antiperovskite Mg₃SbN | r²SCAN | electronic permittivity by r2SCAN 10.41
CaTe3O8 in C2/c | r²SCAN | electronic permittivity by r2SCAN 4.49
(C₄H₄N₂)(C₂I₂) in P-1, #2 | r²SCAN | electronic permittivity by r2SCAN 3.46
calcite-type InBO₃ in R-3c, #167 | r²SCAN | electronic permittivity by r2SCAN 3.42